Simulation summary

formula, system, method, remark, reactive adsorption energy from the gas (negative if exothermic) [eV]
acetic acid adsorbed on amorphous SiO2 with 2.1 OSiMe3 and 2.1 OH per nm², "coverage 0.69 per nm², reacted: C3H7O2 (with CH3 from the surface, on Si)", r2SCAN+rVV10, "not checked against measurements; one small patch, and a learned potential made the glass; the surface is metastable, as it has a lower form; other products may be lower", -1.24
O3 on chlorinated monoclinic HfO2(-111) with 2.3 singly coordinated (terminal) and 6.9 bridging Cl per nm², "coverage 0.76 per nm², reacted: split into O2Cl (with Cl from the surface, unbound) and O (on Hf), 1 O-O bond opened", rev-vdW-DF2//r2SCAN+rVV10, not checked against measurements; other products may be lower, -0.52
SiF4 on chlorinated r-TiO2(110) with terminal and bridging Cl densities of 2.6 and 2.6 nm⁻², "coverage 0.87 per nm², reacted: split into SiF3 (on O) and F (on Ti), 1 Si-F bond opened", r2SCAN+rVV10, not checked against measurements; depends on the slab's thickness; other products may be lower, -0.82
"butanal adsorbed on Si(100)-(2×1), with one OH and one H on each dimer, and every OH on the same side of the row", "coverage 0.85 per nm², reacted: its O on 1 Si, 1 of its C on 1 Si, inserted into a surface bond, and in the surface 1 Si-Si bond opened", RPBE-D3//r2SCAN+rVV10, not checked against measurements; other products may be lower, -1.38
Si2Cl6 on the bare surface of amorphous InGaZnO4, "coverage 0.86 per nm², reacted: split into Si2Cl5 (on O and Zn) and Cl (on Ga), 1 Si-Cl bond opened", ωB97M-V//r2SCAN+rVV10, "not checked against measurements; one small patch, and a learned potential made the glass; other products may be lower", -3.45
"SF6/Co(0001), clean surface", "coverage 1.19 per nm², reacted: split into SF4 (on Co) and 2 × F (on Co), 2 S-F bonds opened", r2SCAN+rVV10, this method missed its lab check; other products may be lower, -3.07
"CO adsorbed on hydroxylated wurtzite ZnO(10-10), with 3.0 terminal OH, 3.0 bridging OH and 3.0 H2O per nm²", "coverage 0.75 per nm², reacted: CHO2 (with OH from the surface, on Zn)", r2SCAN+rVV10, not checked against measurements; other products may be lower, -0.32
"WOCl4 adsorbed on bare Ge(100), with buckled dimers (p(2×2))", "coverage 0.78 per nm², reacted: split into WOCl3 (on Ge) and Cl (on Ge), 1 W-Cl bond opened", r2SCAN+rVV10, this method missed its lab check; other products may be lower, -2.42
bare Cu2O(111) with adsorbed AlMe2Cl, "coverage 0.81 per nm², reacted: split into AlCH3Cl (on Cu and O) and CH3O (with O from the surface, unbound), 1 Al-C bond opened", RPBE-D3//r2SCAN+rVV10, "not checked against measurements; counts from the monomer, though the vapour can be largely dimers; the surface is metastable, as it has a lower form; other products may be lower", -3.94
"AlMe2(OiPr) adsorbed on TiN(111), with a full layer of O in the places of the next N, and H on one O in three", "coverage 1.08 per nm², reacted: AlC5H14O (with H from the surface, on O)", vdW-DF2, "not checked against measurements; an idealized termination; counts from the monomer, though the vapour can be largely dimers; other products may be lower", -2.05
"CF2 adsorbed on fluorinated bixbyite In2O3(111), with 3.4 bridging F per nm²", "coverage 0.56 per nm², reacted: split into CF (on O) and F (on In), 1 C-F bond opened", rev-vdW-DF2//r2SCAN+rVV10, "not checked against measurements; electrons probably enter the slab's conduction band, so it's sensitive to the cell and method; other products may be lower", -3.06
NH2/θ-TaN(0001) with a full monolayer of NH on the next-layer N positions, "coverage 1.12 per nm², reacted: NH3 (with H from the surface, unbound)", RPBE, not checked against measurements; an idealized termination; other products may be lower, -1.72
HBr on the 0.5 ML threefold-O (2×1) precovered W(110) surface, "coverage 0.88 per nm², reacted: split into Br (on W) and H (on W), 1 Br-H bond opened", rev-vdW-DF2, not checked against measurements; other products may be lower, -2.09
"B2H6/Rh(111), clean surface", "coverage 1.01 per nm², reacted: split into B2H5 (on Rh) and H (on Rh), 2 B-H bonds opened", rev-vdW-DF2, the same calculation in r2SCAN+rVV10 missed its lab check, -2.81
"HBr adsorbed on hydroxylated bixbyite Y2O3(111), with 3.1 bridging OH per nm²", "coverage 0.52 per nm², reacted: split into Br (on Y) and H (on O), 1 Br-H bond opened", HSE06-D3//r2SCAN+rVV10, not checked against measurements; other products may be lower, -3.18
"SiMeCl3 adsorbed on bare NiSi(010), in the setting Pnma, whose b is the shortest axis", "coverage 0.89 per nm², reacted: split into SiCH3Cl2 (on Ni and Si) and Cl (on Si), 1 Si-Cl bond opened", r2SCAN+rVV10, "not checked against measurements; the thin slab distorts; the surface is metastable, as it has a lower form; other products may be lower", -2.09
SiI4/α-Al2O3(0001) (clean surface), "coverage 0.73 per nm², reacted: split into SiI3 (on Al and O) and I (on Al), 1 I-Si bond opened", r2SCAN+rVV10, not checked against measurements; other products may be lower, -2.99
HF adsorbed on bare rutile-phase GeO2(110), "coverage 0.93 per nm², reacted: split into F (on Ge) and H (on O), 1 F-H bond opened", RPBE-D3//r2SCAN+rVV10, not checked against measurements; depends on the slab's thickness, -1.44
"HBr/Ir(111), clean surface", "coverage 0.98 per nm², reacted: split into Br (on Ir) and H (on Ir), 1 Br-H bond opened", vdW-DF2, the same calculation in r2SCAN+rVV10 missed its lab check; other products may be lower, -1.29
SiH2(NHtBu)2 adsorbed on bare Ru(0001), "coverage 0.63 per nm², reacted: split into SiC8H21N2 (on Ru) and H (on Ru), 1 Si-H bond opened", r2SCAN+rVV10, this method missed its lab check; other products may be lower, -4.34
SiHMe3 adsorbed on bare Ti(0001), "coverage 0.84 per nm², reacted: split into SiC3H9 (on Ti) and H (on Ti), 1 Si-H bond opened", vdW-DF2, the same calculation in r2SCAN+rVV10 missed its lab check; other products may be lower, -1.50
SiCl4 on clean tetragonal SrTiO3(001) with an outermost TiO2 layer, "coverage 0.83 per nm², reacted: split into SiCl2 (on O and Ti) and 2 × Cl (on Ti), 2 Si-Cl bonds opened", rev-vdW-DF2//r2SCAN+rVV10, not checked against measurements; the real surface's reconstruction is left out; other products may be lower, -2.95
"HCl on hydroxylated m-ZrO2(-111) (2.3 terminal OH, 2.3 bridging OH, 2.3 H2O per nm²)", "coverage 0.75 per nm², reacted: split into Cl (on Zr) and H (on O), 1 Cl-H bond opened", rev-vdW-DF2//r2SCAN+rVV10, not checked against measurements; other products may be lower, -1.53
"trifluoroacetylacetone (enol) adsorbed on Si0.5Ge0.5(100)-(2×1), with one H on each dimer atom", "coverage 0.82 per nm², reacted: C5H6O2F3 (with H from the surface, on Si)", RPBE-D3//r2SCAN+rVV10, not checked against measurements; one random arrangement of the alloy; other products may be lower, -0.94